Calculated properties

compound  space group  method  result
orthorhombic BaV6O11  Cmcm, orthorhombic  r2SCAN+U  mean Bader atomic volume of barium 21.0 Å3; mean Bader atomic volume of vanadium 7.7 Å3; mean Bader atomic volume of oxygen 11.7 Å3
monoclinic SrGa4Sn2  C2/c, monoclinic  DFT (r2SCAN)  mean Bader atomic volume of strontium 19.4 Å3; mean Bader atomic volume of gallium 22.2 Å3; mean Bader atomic volume of tin 27.4 Å3
orthorhombic Nb3AuN  Cmcm, orthorhombic  DFT (r2SCAN)  mean Bader atomic volume of niobium 14.6 Å3; mean Bader atomic volume of gold 22.9 Å3; mean Bader atomic volume of nitrogen 9.9 Å3
ScVFe4  F-43m  DFT (r2SCAN)  mean Bader atomic volume of scandium 10.5 Å3; mean Bader atomic volume of vanadium 13.2 Å3; mean Bader atomic volume of iron 14.7 Å3
Mg3Pd3Zn2  Immm  DFT (r2SCAN)  mean Bader atomic volume of magnesium 5.6 Å3; mean Bader atomic volume of palladium 25.0 Å3; mean Bader atomic volume of zinc 15.6 Å3
triclinic C24H26O6S2  P-1, triclinic  r2SCAN+rVV10  mean Bader atomic volume of carbon 10.5 Å3; mean Bader atomic volume of hydrogen 6.0 Å3; mean Bader atomic volume of oxygen 16.8 Å3; mean Bader atomic volume of sulfur 16.9 Å3
triclinic Y6RuBr10  P-1, triclinic  r2SCAN+rVV10  mean Bader atomic volume of yttrium 16.3 Å3; mean Bader atomic volume of ruthenium 36.2 Å3; mean Bader atomic volume of bromine 38.4 Å3
tetragonal Ti8PdSi2Sb4  I-42m, tetragonal  DFT (r2SCAN)  mean Bader atomic volume of titanium 11.8 Å3; mean Bader atomic volume of palladium 21.1 Å3; mean Bader atomic volume of silicon 19.4 Å3; mean Bader atomic volume of antimony 27.7 Å3
orthorhombic La2Mg3Sn4  Cmce, orthorhombic  DFT (r2SCAN)  mean Bader atomic volume of lanthanum 25.4 Å3; mean Bader atomic volume of magnesium 7.6 Å3; mean Bader atomic volume of tin 41.5 Å3
rhombohedral Ca2Pd2Zn15  R-3m, rhombohedral  DFT (r2SCAN)  mean Bader atomic volume of calcium 13.8 Å3; mean Bader atomic volume of palladium 18.9 Å3; mean Bader atomic volume of zinc 15.6 Å3
perovskite CaZrS3  Pnma  DFT (r2SCAN)  mean Bader atomic volume of calcium 13.6 Å3; mean Bader atomic volume of zirconium 12.4 Å3; mean Bader atomic volume of sulfur 28.4 Å3
monoclinic Ge3AsP2  C2/m, monoclinic  r2SCAN+rVV10  mean Bader atomic volume of germanium 18.2 Å3; mean Bader atomic volume of arsenic 27.0 Å3; mean Bader atomic volume of phosphorus 25.9 Å3
orthorhombic K2ZrO3  Pnma, orthorhombic  DFT (r2SCAN)  mean Bader atomic volume of potassium 20.0 Å3; mean Bader atomic volume of zirconium 11.8 Å3; mean Bader atomic volume of oxygen 18.4 Å3
Y3Cu11  Immm  DFT (r2SCAN)  mean Bader atomic volume of yttrium 15.0 Å3; mean Bader atomic volume of copper 15.6 Å3
monoclinic La3PuO6Cl3  P21, monoclinic  r2SCAN+U  mean Bader atomic volume of lanthanum 18.3 Å3; mean Bader atomic volume of plutonium 14.0 Å3; mean Bader atomic volume of oxygen 12.5 Å3; mean Bader atomic volume of chlorine 26.2 Å3
K3Y2US6  C2/m  r2SCAN+rVV10  mean Bader atomic volume of potassium 20.8 Å3; mean Bader atomic volume of yttrium 14.7 Å3; mean Bader atomic volume of uranium 21.4 Å3; mean Bader atomic volume of sulfur 33.3 Å3